MoO2Cl2 adsorbed on bare tetragonal SrTiO3(001), SrO-ended, coverage 0.83 per nm², intact / r²SCAN+rVV10 (remark: the real surface's reconstruction is left out) / minimum Cl-Sr distance between adsorbate Cl and surface Sr 2.98 Å / minimum O-Sr distance between adsorbate O and surface Sr 2.57 Å / minimum Mo-O distance between adsorbate Mo and surface O 1.78 Å / largest change in Mo–Cl bond distance upon adsorption 0.248 Å / largest change in Mo–O bond distance upon adsorption 0.054 Å